Simulation summary

A neutral vacant nickel site (Vac$_\text{Ni}$) (site 2 of 2) in Ni$_{6}$PtGe in No. 187 (supercell of 24 atoms) was studied in DFT-r2SCAN, where its D(E) averaged from about 0.4 eV below to about 0.4 eV above E$_{F}$ equals 1.029 states/eV per atom, its spin polarization P close to the Fermi level equals -52.97 %, its cell spin magnetic moment equals 10.39 μB and its largest on-site spin moment equals 0.629 μB.
Within DFT-r2SCAN, CuIrGeS4 in Imma is found to have a calculated largest E$_{g}$ near the Fermi energy of 0.757 eV and a calculated energy gap between occupied and unoccupied states of 0.757 eV.
The (001) surface of Mn6Co5Pt in Immm (12.1 Å film) was studied in DFT-r2SCAN, where its γ$_{surf}$ equals 2.40 J/m².
A 2D form of AlSCl in No. 156 (2 layers thick) was studied in rev-vdW-DF2 (remark: doubtful), where its conduction band minimum below the vacuum level equals 5.76 eV.